First-principles data

| Compound | Symmetry | Case | Functional | Remark | Surface formation energy [J m-2] |
|---|---|---|---|---|---|
| tetragonal SnNi2BaSb | P4/nmm | (100) surface, 4.5 Å slab | DFT-HSE06 | doubtful: it includes the strain energy of another functional's geometry | 0.70 |
| tetragonal CrCuSr2O3S | P4/nmm | (100) surface, 9.7 Å slab | DFT-r2SCAN | - | 1.02 |
| trigonal GaBP2 | P3m1 | (11-20) surface, 5.2 Å slab | DFT (LDA) | doubtful: it includes the strain energy of another functional's geometry | 0.84 |
| D019 Ir3Mo | - | (10-10) surface, 9.5 Å slab | DFT-HSE06 | doubtful: it includes the strain energy of another functional's geometry | 3.18 |
| rhombohedral Ni3Cu2Ge2 | R-3m | (10-11) surface, 10.1 Å slab | MACE-MPA-0 (machine-learned potential) | - | 1.51 |
| Cu2GeO3 | Cc | (010) surface, 15.9 Å film | MACE-MPA-0 (machine-learned potential) | - | 0.59 |
| tetragonal AlFe2W | P4/mmm | (110) surface, 4.0 Å slab | SevenNet-0 (machine-learned potential) | - | 2.11 |
| tetragonal CuNaC2 | P4/mmm | (110) surface, 15.8 Å slab | MACE-MPA-0 (machine-learned potential) | - | 0.37 |
| Hf2Zr2C3 | P-1 | (001) surface, 16.8 Å film | DFT-PBEsol | - | 2.20 |
| tetragonal PtIrTiMg | I-4m2 | (100) surface, 4.1 Å slab | rMS-RPBEl | doubtful: it includes the strain energy of another functional's geometry | 1.79 |
| tetragonal ScLa4Mg3 | P4/mmm | (110) surface, 11.0 Å slab | DFT-PBEsol | - | 0.90 |
| tetragonal NbSiSb | P4/nmm | (100) surface, 7.3 Å slab | MACE-MPA-0 (machine-learned potential) | - | 1.43 |
| tetragonal VTa2Si2 | P4/mbm | (100) surface, 6.4 Å slab | N12 | - | 3.18 |
| Na5HCl4 | R-3m | (11-20) surface, 7.8 Å film | DFT-HSE06 | - | 0.31 |
| Ag8In3 | C2/m | (110) surface, 3.7 Å film | BEEF-vdW | doubtful: it includes the strain energy of another functional's geometry | 0.69 |
| weissbergite (TlSbS2) | P-1 | (100) surface, 8.6 Å film | sX-LDA | doubtful: it includes the strain energy of another functional's geometry | 0.27 |